MnOsSi4 (P4/mmm)
functional: HSE06
remark: without LO-TO splitting
highest zone-center phonon: 585 cm⁻¹

MgAgCsTe2 (I-4m2), under uniaxial strain of +1.5% in the [100] direction
functional: PBEsol+D3(BJ)-ATM
remark: without LO-TO splitting
highest zone-center phonon: 260 cm⁻¹